Computed values

## Fe1 Pt1 Rh6 in P-6m2
r2SCAN results
Fermi-level DOS including spin-orbit effects: 1.07 per eV per atom
cohesive energy Ec including the spin-orbit interaction: 5.21 eV atom⁻¹

## Au1 Ba2 Ga1 in P21/m
r2SCAN results
Fermi-level DOS including spin-orbit effects: 0.45 per eV per atom

## Ca3Pd4Sn2 in C2/m
r2SCAN results
Fermi-level DOS including spin-orbit effects: 0.39 per eV per atom

## Li3Hg2PtO6 in C2/m
r2SCAN results
Fermi-level DOS including spin-orbit effects: 0.44 per eV per atom

## Hf3 Zn5 in Cmcm
r2SCAN results
Fermi-level DOS including spin-orbit effects: 0.51 per eV per atom
cohesive energy Ec including the spin-orbit interaction: 3.42 eV atom⁻¹

## shandite-type Pd3Pb2S2
r2SCAN results
Fermi-level DOS including spin-orbit effects: 0.28 per eV per atom

## Mg4 Sn1 in Imma
r2SCAN results
Fermi-level DOS including spin-orbit effects: 0.36 per eV per atom

## Ag1 Sn1 Tm1 in P-62m
r2SCAN results
Fermi-level DOS including spin-orbit effects: 0.13 per eV per atom

## Ag5 Ga1 Sn1 in C2/c
r2SCAN results
Fermi-level DOS including spin-orbit effects: 0.28 per eV per atom

## As4 Te1 Y5 in Immm
r²SCAN+rVV10 results
Fermi-level DOS including spin-orbit effects: 0.19 per eV per atom

## Ni1 Pt2 in P21/c
r2SCAN results
Fermi-level DOS including spin-orbit effects: 0.92 per eV per atom
cohesive energy Ec including the spin-orbit interaction: 5.03 eV atom⁻¹

## Mg1 Sn1 Sr1 in P-62m
r2SCAN results
Fermi-level DOS including spin-orbit effects: 0.02 per eV per atom